Computed values

hexagonal La2O3 (space group P-3m1), Ni on La's site, charge 0, spin 3/2, about C3v symmetry, nucleus: Ni with 4 O at 1.86 to 1.94 Å, part of the defect and with the most spin by PBEsol on HSE06 geometries (remark: transition-metal guests' couplings missed their lab check; much of the isotropic part may be the PAW potential's error; the orbital term is left out, and may be large) -> A_iso(⁶¹Ni) 29.8 MHz
rutile (titanium dioxide), Ni atom occupying a Ti lattice site, charge +2, spin 1, about Cs symmetry, nucleus: Ni with 6 O at 1.85 to 1.87 Å, part of the defect, 1.86 Å from the atom with the most spin by r2SCAN on HSE06 geometries (remark: transition-metal guests' couplings missed their lab check; a lower, rearranged state exists; the ground state is unsure; much of the isotropic part may be the PAW potential's error; the orbital term is left out, and may be large) -> A_iso(⁶¹Ni) 18.0 MHz